[r2SCAN+U] PuOF (P4/nmm): E above hull = 0.0 meV/atom, density = 10.18 g/cm³ [experimental value: PuOF (tetragonal): density = 9.76 g/cm³ (293 K)]
[r2SCAN meta-GGA] CrZrB2 (Amm2, orthorhombic): spectral reflectance R(λ) at 450 nm = 46 %, spectral reflectance R(λ) at 550 nm = 54 %, spectral reflectance R(λ) at 633 nm = 56 %, spectral reflectance R(λ) at 650 nm = 57 %